Calculated properties

Calculations on CuGaOSe in R3m (at 1.5 GPa) with PBEsol yield a D(E) averaged from about 0.2 eV below to about 0.2 eV above E_F of 0.389 states/eV per atom and a Fermi-surface average of v_F of 3.054 10⁵ m/s.

Calculations on In2Ba3O5F2 in I4/mmm with LDA yield an electron effective mass m* of 0.32 m_e.